Simulation summary

At the r²SCAN level, Zr5GaBi3 (space group P63/mcm, hexagonal) shows an elastic constant (C11) of 199 GPa, an elastic constant (C12) of 71.0 GPa, an elastic constant (C13) of 55.1 GPa, an elastic constant (C33) of 215 GPa and an elastic constant (C44) of 56.8 GPa. According to r2SCAN shifted to the HSE06 gap, SrAsF5 (space group Pbcm) has a refractive index at long wavelengths of 1.57, an electronic permittivity of 2.48, a refractive index at 589 nm of 1.59, a birefringence at long wavelengths of 0.058, a birefringence at 589 nm of 0.061 and a Abbe number of 53.